Task: estimate the r2SCAN+U result for the (0 1 1) surface of Y16Mo15O44(AsO4) (P-1, no. 2) (remark: may be polar).
Answer: surface energy γ 1.71 J m⁻²